Within PBEsol, a film, in (110) orientation, of RhPt₂Al₃ (about 8 Å thick) is found to have a theoretical energy band gap of 0.00 eV.
Pt₃Cu₄ (space group C2/m, no. 12) was studied in MGGAC, where its theoretical energy band gap equals 0.00 eV.
Within HSE06, the (010) face of NaC (space group Immm, no. 71) (13.5 Å film) is found to have a theoretical energy band gap of 4.38 eV.
barite (BaSO₄) was studied in HSE06, where its theoretical energy band gap equals 8.06 eV.
Within HSEsol, a film, in (001) orientation, of LaSn (about 13 Å thick, with Sr for the outermost La) is found to have a theoretical energy band gap of 0.00 eV.
Within HSE06, RaSb₂O₆ (space group C2/m, no. 12) is found to have a theoretical energy band gap of 4.57 eV.
A sheet of LaAt3 (space group Cmcm) (2 layers) was studied in r2SCAN+D3(BJ), where its theoretical energy band gap equals 1.99 eV.
La₃RhNi₂Sn₃ (space group P6̄2m, no. 189) was studied in PBEsol, where its theoretical energy band gap equals 0.00 eV.
Within HSE06, HfCuSiAs (space group P4/nmm, no. 129) is found to have a theoretical energy band gap of 0.00 eV.
Within HSEsol, Ca₂RhGeSn (space group C2/m, no. 12) is found to have a theoretical energy band gap of 0.00 eV.
Within rev-vdW-DF2, MoReS₄ (space group Pm, no. 6) is found to have a theoretical energy band gap of 0.15 eV.
Within HSEsol, PtSbSe (space group Pmn2₁, no. 31) is found to have a theoretical energy band gap of 0.00 eV.
Within optPBE-vdW, TaNi₃ (space group Fmmm, no. 69) is found to have a theoretical energy band gap of 0.00 eV.
Within r2SCAN+rVV10, YGa₃N₄ (space group Pmm2, no. 25) is found to have a theoretical energy band gap of 1.73 eV.
Within r2SCAN, a (110) film of MgGeO3 (about 8 Å thick, with Se for the outermost O) (remark: doubtful: so small a gap may close between the k-points) is found to have a theoretical energy band gap of 0.07 eV.
Within optB86b-vdW, a film, in (110) orientation, of Ni₂AgSi (about 8 Å thick (on the ordered crystal's own axes)) is found to have a theoretical energy band gap of 0.00 eV.
The (10-10) surface of Sc3Pd2Cu (space group P-3m1) (4.0 Å film) was studied in r2SCAN, where its theoretical energy band gap equals 0.00 eV.
Within HSEsol, Cu8SiGe (space group P4/m) is found to have a theoretical energy band gap of 0.00 eV.
The (010) surface of Pb4SnSTe4 (space group Cm) (9.1 Å film) was studied in HSE03, where its theoretical energy band gap equals 1.15 eV.
Within HSE12, the (010) face of ordered InAs₀.₄Sb₀.₆ (space group Cm, no. 8) (4.5 Å film) is found to have a theoretical energy band gap of 1.98 eV. When bulk InAs0.4Sb0.6 (alloy, F-43m) is measured, the optical gap is 0.1 eV (298 K, approximate composition of gap minimum; may be raised by Moss-Burstein shift, optical absorption).
The (101̄0) face of MnHfSb₂ (space group P3̄m1, no. 164) (6.9 Å film) was studied in HSE06, where its theoretical energy band gap equals 0.00 eV.
Within r2SCAN, a film, in (001) orientation, of Ir₂Ni (about 12 Å thick ({110} on the underlying cubic axes)) is found to have a theoretical energy band gap of 0.00 eV.
The (001) surface of HfNbAg (space group P4/nmm) (9.6 Å film) was studied in HSEsol+SOC, where its theoretical energy band gap equals 0.00 eV.
Sr₄O₂TeSe (space group Amm2, no. 38) was studied in LDA, where its theoretical energy band gap equals 1.30 eV.